HSE06 hybrid DFT gives a zinc-on-aluminum substitution neighboring a germanium-on-aluminum substitution (Zn_Al–Ge_Al) in AlN (charge +1, spin 1/2, about C1 symmetry, nucleus: Al with 4 N at 1.87 to 1.90 Å, 1.9 Å from the atom with the most spin, the higher in isotropic coupling's size of 2 such) a quadrupole coupling eQVzz/h of ²⁷Al of 4.82 MHz, a field-gradient asymmetry η of 0.53, a net spin on the atom (in its Voronoi cell) of -0.003 electrons, a net s spin on the atom (in its PAW sphere) of -0.003 electrons, a net p spin on the atom (in its PAW sphere) of -0.004 electrons and a net d spin on the atom (in its PAW sphere) of 0.003 electrons.

LAK on r2SCAN geometries gives an O atom (bonded to 3 Ga; 2.47 Å from the defect) at interstitial H (charge -1; as H on metal; nearest metals Ga at 1.6 Å, Ga at 2.1 Å, Ga at 2.5 Å, Ga at 3.0 Å and Ga at 3.7 Å) in gallium zinc oxide (amorphous, 5 Ga per 1 Zn) (remark: such values missed their lab check; a learned potential made the glass; usually not the lowest form at this charge; includes a lasting rearrangement of the glass) a quadrupole coupling C_Q of ¹⁷O of 5.46 MHz.

HSE06 on r2SCAN geometries gives a Ga atom (bonded to 5 O; 2.77 Å from the defect) at an O vacancy holding one H (charge -1; as H on metal; the missing O was bonded to 3 In and 1 Ga; nearest metals Ga at 1.7 Å, In at 1.9 Å, In at 2.4 Å, In at 2.5 Å and In at 3.6 Å) in indium gallium oxide (amorphous, 3 In per 1 Ga) (remark: such values missed their lab check; a learned potential made the glass; it may ionize in a larger cell; metals trap two of the electrons, and in HSE06 such forms are almost never as stable as charge +1) a quadrupole coupling C_Q of ⁷¹Ga of 6.2 MHz.

HSE06 on r2SCAN geometries predicts that a Ga atom (bonded to 5 O; 3.09 Å from the defect) at an O vacancy holding one H (charge -1; as H on metal; the missing O was bonded to 3 Ga; nearest metals Ga at 2.0 Å, Ga at 2.0 Å, Ga at 2.6 Å, In at 3.2 Å and Ga at 3.3 Å) in indium gallium oxide (amorphous, 1 In per 2 Ga) (remark: such values missed their lab check; a learned potential made the glass; metals trap two of the electrons, and in HSE06 such forms are almost never as stable as charge +1) has a quadrupole coupling C_Q of ⁷¹Ga of 16.0 MHz.

r2SCAN+rVV10 predicts that HfO2:Nd (Pca2₁, 6.25% cation-site substitution, 1.56% of O sites vacant for charge balance) ((111) film at 0% biaxial strain, one quasi-random Hf30Nd2O63 cell, uniform polarization reversal with the polar and spacer layers swapping roles) (remark: this method missed its lab check; real films switch at far lower fields) has an intrinsic coercive field from the path's steepest slope (forward) of 14.2 MV/cm and an intrinsic coercive field from the path's steepest slope (backward) of 8.8 MV/cm.

r2SCAN+rVV10 predicts that a supported Sb_2 cluster on SiC(0001) (4H polytype, one terminal H on every top Si site) (lowest form found, unreacted with the surface) (remark: this method missed its lab check; rests on an intact structure that is metastable against reacting with the surface) has a binding energy per atom against isolated adatoms (positive if bound) of 1.38 eV and an energy to detach one atom as an isolated adatom of 2.77 eV.

r2SCAN+rVV10 predicts that one H2 molecule in Y2O3 (amorphous) (at one cell's lowest site, centred 2.28 Å from the nearest atom of the undisturbed glass, closest contact H to O 2.05 Å) (remark: not checked against measurements; a learned potential made the glass; for the intact gas, which may also react with the glass) has a solution energy (from the free gas, negative if bound) of 0.08 eV and a zero-point correction to the solution energy of 0.16 eV.

ωB97M-V//ωB97X-D3(BJ) predicts that the pre-reaction complex of the gas-phase protolysis MoCl5 + CH3C(O)OH → Mo(CH3C(O)O)Cl4 + HCl (doublet) (remark: not checked against measurements) has an enthalpy at 298 K relative to the separated reactants of -80.9 kJ/mol.

r2SCAN+rVV10//rev-vdW-DF2 gives CH2CH2I/Rh(111) precovered with hfac at a density of 1.3 nm⁻² (1.57 nm² cell, hfac: hexafluoroacetylacetonate) (remark: the same calculation in rev-vdW-DF2 missed its lab check on clean surfaces; an adsorbed state may be short-lived; the slab's lower magnetic state isn't used) a formation energy (against CH4(g), HI(g) and H2(g)) of 0.27 eV.

optB88-vdW//rev-vdW-DF2 gives the reaction SiBr3N(CH3)2* → SiBr2N(CH3)2* + Br* on Si/Ti-terminated C54-TiSi2(131) (axes a < b < c) (remark: not checked against measurements; a bond is so stretched that an adsorbate may be little more than its pieces) a reaction energy (each species adsorbed separately) of -2.37 eV.

TASK on r2SCAN geometries gives α-Ga2O3 (R-3c) with Ti at 6.25% of the Ga positions and a dopant density of 2.6 × 10²¹ /cm³ (periodic array of neutral dopants, at the undoped r2SCAN lattice, site symmetry 1, no spin-orbit coupling) (remark: not checked against measurements; another form is close in energy, and other methods may prefer it; other states lie between the host-like edges) a computed change in the band gap on doping (between the host-like band edges) of 0.256 eV.

HSE06 on r2SCAN geometries gives a Zn atom (bonded to 4 O at 1.96 to 2.14 Å) in gallium zinc oxide (amorphous, 1 Ga per 5 Zn) (defect-free, quenched sample 7) (remark: such values missed their lab check; a learned potential made the glass; the sign means little, as η is near 1) a quadrupole coupling C_Q of ⁶⁷Zn of -22.1 MHz.